First-principles data

1. Si28B24N54C8H10 model of amorphous SiBCN with 8 at.% hydrogen, reaction Si-N + H2O → Si-OH + H-N of one molecule with one Si-N bond, one typical site: 1.74 Å bond, attacked Si with 4 N neighbors, leaving N with 1 B and 2 Si neighbors, angles to the bond 116° and 121°: PBE0-D3(BJ) on r2SCAN+rVV10 geometries (remark: barely checked against measurements; the glass is a bond-switching model; other bonds change too; this glass's gap and easiest reactions may be those of defects; probably about 0.2 eV too low, to judge by coupled cluster on molecules; the attacked bond doesn't fully break) energy of the activated complex relative to the free gas and the bare glass 1.25 eV, activation barrier ΔE‡ referenced to the molecule's most stable precursor state at the bond 1.18 eV
2. a-SiO2 slab with 4.1 surface OH per nm², reaction O-[C3H9Si]* + InMe3 → O-InMe2* + [C3H9Si]Me (InMe3 = trimethylindium) at a full inhibitor layer of (dimethylamino)trimethylsilane (bound by SiMe3(NMe2) + H* → SiC3H9* + C2H7N; 2.8 per nm²), less one molecule per cell,, supercell area of 1.45 nm²: rev-vdW-DF2//r2SCAN+rVV10 (remark: not checked against measurements; one patch of a glass that a learned potential made; the slab has a lower form) ΔETS (vs. separated reactants) 1.68 eV, ETS − EIS, with the adsorbed state as initial state (IS) 2.22 eV, adsorbed-product state energy with respect to the isolated reactants -0.27 eV, reaction energy from the separated reactants to the separated products 0.22 eV
3. bare C54 TiSi2(001) surface, reaction SiMe3(NMe2) → SiMe3* + NMe2* (with further changes of bonds; SiMe3(NMe2) = (dimethylamino)trimethylsilane), supercell area of 1.57 nm²: r2SCAN+rVV10 (remark: this method missed its lab check on barriers; the slab has a lower form) ΔETS (vs. separated reactants) -0.10 eV
4. amorphous Al2O3 with 7.2 OH per nm², reaction [C5H7O2]* + Mo(NtBu)2(NMe2)2 → NMe2* + [C5H7O2]Mo(NtBu)2(NMe2)* (Mo(NtBu)2(NMe2)2 = bis(tert-butylimido)bis(dimethylamido)molybdenum) at a full inhibitor layer of acetylacetone (enol) (bound by Hacac + OH* → C5H7O2* + H2O; 3.6 per nm²), less one molecule per cell,, 1.11 nm² cell: ωB97M-V//r2SCAN+rVV10 (remark: not checked against measurements; a lower path may exist; one patch of a glass that a learned potential made; the slab has a lower form) ΔETS (vs. separated reactants) 1.33 eV
5. amorphous Al2SiO5 network, reaction Si-O + NH3 → Si-NH2 + H-O of one molecule with one Si-O bond, typical-bond average, N = 3: r2SCAN on r2SCAN+rVV10 geometries (remark: barely checked against measurements; a learned potential made the glass; probably about 0.2 eV too low, to judge by coupled cluster on molecules; the search is unsure in glasses with a metal; at some sites the attacked bond doesn't fully break; at some sites a higher saddle may lie on the way) energy of the activated complex relative to the free gas and the bare glass 2.46 eV
6. amorphous HfO2 with 6.7 OH per nm², reaction O-H* + HfI4 → O-HfI3* + HI at a full inhibitor layer of ethanol (bound by EtOH + OH* → C2H5O* + H2O; 5.9 per nm²), 1.19 nm² cell: rev-vdW-DF2//r2SCAN+rVV10 (remark: not checked against measurements; a lower path may exist; an unconfirmed saddle; one patch of a glass that a learned potential made) ΔETS (vs. separated reactants) 0.53 eV, ETS − EIS, with the adsorbed state as initial state (IS) 1.13 eV, ETS(inhibited) − ETS(uninhibited), each at its best site 2.26 eV
7. bare TiN(100), reaction [C2H3O2]* + Mo(MeCp)(CO)2(NO) → [C2H3O2]Mo(MeCp)(CO)(NO)* + CO (Mo(MeCp)(CO)2(NO) = dicarbonyl(methylcyclopentadienyl)(nitrosyl)molybdenum) at a full inhibitor layer of acetic acid (bound by AcOH → C2H3O2* + ½ H2; 5.6 per nm²), 1.78 nm² cell: r2SCAN+rVV10 (remark: not checked against measurements; a higher saddle may lie on the way; an unconfirmed saddle; other bonds change too) ΔETS (vs. separated reactants) 1.74 eV, ETS − EIS, with the adsorbed state as initial state (IS) 2.25 eV
8. OH-covered wurtzite CoO(0001) (5.7 bridging OH/nm²) as a model for the native oxide on Co, reaction [C2H3O2]* + MoCl5 → Cl* + [C2H3O2]MoCl4* at a full inhibitor layer of acetic acid (bound by AcOH + OH* → C2H3O2* + H2O; 5.7 per nm²), supercell area of 1.40 nm²: optB88-vdW//r2SCAN+rVV10 (remark: not checked against measurements; from a constrained structure, not a true saddle; its electronic state is in doubt; this method nearly closes the oxide's gap) ΔETS (vs. separated reactants) -0.15 eV
9. bare Ru(0001), reaction [C5H14NSi]* + Ti(NMe2)4 → NMe2* + [C5H14NSi]Ti(NMe2)3* (Ti(NMe2)4 = tetrakis(dimethylamido)titanium) at a full inhibitor layer of (dimethylamino)trimethylsilane (bound by SiMe3(NMe2) → SiC5H14N* + ½ H2; 1.9 per nm²), 1.57 nm² cell: r2SCAN+rVV10 (remark: not checked against measurements; from a constrained structure, not a true saddle) ΔETS (vs. separated reactants) 1.71 eV, ETS − EIS, with the adsorbed state as initial state (IS) 2.40 eV
10. NH2/NH-terminated amorphous Si3N4 (4.3 NH2/nm², 4.3 NH/nm²), reaction hexyne → C6H10* (in which the surface's Si-N bond parts; hexyne = 3-hexyne), supercell area of 1.16 nm²: ωB97M-V//r2SCAN+rVV10 (remark: r2SCAN+rVV10 missed its lab check on barriers; its edge-sharing tetrahedra may be unusually reactive; one patch of a glass that a learned potential made; the reference surface relaxed to a lower form; the slab has a lower form; the surface rearranged as it relaxed) ΔETS (vs. separated reactants) 1.37 eV
11. bare (111) face of platinum, reaction Ru(chd)(CO)3 → RuC9H8O3* (in which its Ru-C bond parts; Ru(chd)(CO)3 = tricarbonyl(1,3-cyclohexadiene)ruthenium), supercell area of 1.07 nm²: RPBE//r2SCAN+rVV10 (remark: r2SCAN+rVV10 missed its lab check on barriers; its electronic state is in doubt; the saddle may be that of another motion) ΔETS (vs. separated reactants) 0.97 eV
12. Si30B8O72 glass (a borosilicate with cation ratio B:Si = 4:15), reaction B-O + NH3 → B-NH2 + H-O of one molecule with one B-O bond, single site chosen for a low-energy product: bond length 1.37 Å, B under attack with 3 O neighbors, departing O with 2 B neighbors and a bond angle of 130°: r2SCAN on r2SCAN+rVV10 geometries (remark: barely checked against measurements; the glass is a bond-switching model; probably about 0.2 eV too low, to judge by coupled cluster on molecules) energy of the activated complex relative to the free gas and the bare glass 0.55 eV, activation barrier ΔE‡ referenced to the molecule's most stable precursor state at the bond 1.38 eV
13. a-TiO2 slab with 4.1 surface OH per nm², reaction O-H* + HfCl4 → O-HfCl3* + HCl at a full inhibitor layer of pyridine (bound by pyridine + H* → C5H6N*; 1.4 per nm²), less one molecule per cell,, supercell area of 1.46 nm²: rev-vdW-DF2//r2SCAN+rVV10 (remark: not checked against measurements; one patch of a glass that a learned potential made) ΔETS (vs. separated reactants) -0.75 eV, ETS − EIS, with the adsorbed state as initial state (IS) 1.30 eV, ETS(inhibited) − ETS(uninhibited), each at its best site 0.43 eV, adsorbed-product state energy with respect to the isolated reactants -0.98 eV, reaction energy from the separated reactants to the separated products -0.64 eV
14. bare (110) face of tungsten, reaction Hf(NMe2)4 → C8H23HfN4* + H* (by C-H scission; Hf(NMe2)4 = tetrakis(dimethylamido)hafnium) at a full inhibitor layer of hexafluoroacetylacetone (enol) (bound by Hhfac → C5HO2F6* + ½ H2; 2.0 per nm²), supercell area of 1.48 nm²: optB88-vdW//r2SCAN+rVV10 (remark: not checked against measurements; the inhibitors move aside, over an unknown barrier) ΔETS (vs. separated reactants) -0.66 eV, ETS − EIS, with the adsorbed state as initial state (IS) 0.53 eV, ETS(inhibited) − ETS(uninhibited), each at its best site 2.27 eV
15. amorphous Ta2O5 with 4.7 OH per nm², reaction [C2H5O]* + Ru(tmm)(CO)3 → [C2H5O]Ru(tmm)(CO)2* + CO (Ru(tmm)(CO)3 = tricarbonyl(trimethylenemethane)ruthenium) at a full inhibitor layer of ethanol (bound by EtOH + OH* → C2H5O* + H2O; 4.7 per nm²), 1.27 nm² cell: ωB97M-V//r2SCAN+rVV10 (remark: not checked against measurements; from a constrained structure, not a true saddle; one patch of a glass that a learned potential made; the slab has a lower form; the true top may be higher) ΔETS (vs. separated reactants) 1.51 eV, ETS − EIS, with the adsorbed state as initial state (IS) 2.09 eV
16. bare (0001) face of cobalt, reaction C6H17N2Si* + H2 → SiMe2(NMe2)2 + H* at a full inhibitor layer of bis(dimethylamino)dimethylsilane (bound by SiMe2(NMe2)2 → SiC6H17N2* + ½ H2; 0.7 per nm²), supercell area of 1.47 nm²: r2SCAN+rVV10 (remark: this method missed its lab check on layers' densities and losses; a higher saddle may lie on the way) ΔETS (vs. separated reactants) 0.38 eV
17. bare (111) face of copper, reaction Hf(OtBu)4 → C16H35HfO4* + H* (by C-H scission; Hf(OtBu)4 = tetrakis(tert-butoxo)hafnium) at a full inhibitor layer of acetylacetone (enol) (bound by Hacac → C5H7O2* + ½ H2; 2.7 per nm²), less one molecule per cell,, supercell area of 1.48 nm²: optB88-vdW//r2SCAN+rVV10 (remark: not checked against measurements; the inhibitors move aside, over an unknown barrier) ΔETS (vs. separated reactants) 0.30 eV, ETS − EIS, with the adsorbed state as initial state (IS) 1.65 eV, ETS(inhibited) − ETS(uninhibited), each at its best site 0.15 eV, adsorbed-product state energy with respect to the isolated reactants -0.23 eV
18. hydrogenated amorphous silicon carbonitride (SiCN:H) with 21% H (modelled as Si46N32C26H28), reaction Si-N + HF → Si-F + H-N of one molecule with one Si-N bond, at one 1.79 Å bond picked as typical, with the attacked Si bonded to 3 N and 1 C, and the leaving N to 3 Si at angles of 116° and 120° to the bond: r2SCAN+rVV10 (remark: barely checked against measurements; the glass is a bond-switching model; this glass's gap and easiest reactions may be those of defects; probably about 0.2 eV too low, to judge by coupled cluster on molecules; the attacked bond doesn't fully break; a higher saddle may lie on the way) energy of the activated complex relative to the free gas and the bare glass 0.76 eV, activation barrier ΔE‡ referenced to the molecule's most stable precursor state at the bond 1.51 eV
19. a-Si2N2O (NH2: 1.7 nm⁻², OH: 3.4 nm⁻², NH: 3.4 nm⁻²), reaction N-H* + SiHCl3 → N-SiHCl2* + HCl, supercell area of 1.18 nm²: ωB97M-V//r2SCAN+rVV10 (remark: r2SCAN+rVV10 missed its lab check on barriers; its edge-sharing tetrahedra may be unusually reactive; one patch of a glass that a learned potential made; the slab has a lower form) ΔETS (vs. separated reactants) -0.07 eV
20. amorphous Si40O70 (SiOₓ, x = 1.75), reaction Si-O + H2O → Si-OH + H-O of one molecule with one Si-O bond, site selected as typical, Si–O distance 1.63 Å, first shell of 4 O for the attacked Si and 2 Si for the leaving O, Si–O–Si = 139°: r2SCAN+rVV10 (remark: barely checked against measurements; the glass is a bond-switching model; probably about 0.2 eV too low, to judge by coupled cluster on molecules; the highest of 2 saddles; a higher saddle may lie on the way) energy of the activated complex relative to the free gas and the bare glass 1.46 eV, activation barrier ΔE‡ referenced to the molecule's most stable precursor state at the bond 2.08 eV
21. hydrogenated amorphous silicon carbon nitride (SiCN:H) with 39 at.% H (model composition Si36N22C28H54), reaction Si-CH3 + HBr → Si-Br + CH4 of one molecule with one Si-CH3 bond, single site chosen for a low-energy transition state: bond length 1.87 Å, Si under attack with 1 N and 3 C neighbors, departing C with 3 H and 1 Si neighbors and angles to the bond of 111°, 111° and 112°: rev-vdW-DF2 on r2SCAN+rVV10 geometries (remark: barely checked against measurements; the glass is a bond-switching model; probably about 0.2 eV too low, to judge by coupled cluster on molecules; the highest of 2 saddles; a higher saddle may lie on the way) energy of the activated complex relative to the free gas and the bare glass 0.43 eV, activation barrier ΔE‡ referenced to the molecule's most stable precursor state at the bond 0.68 eV